Hf2TaWSi2 (P-4m2) by DFT-r2SCAN => mass density 12.51 g/cc, mean NN distance 2.695 Å, average distance d_avg from Ta to the 8 nearest atoms 2.673 Å, average distance d_avg from W to the 8 nearest atoms 2.673 Å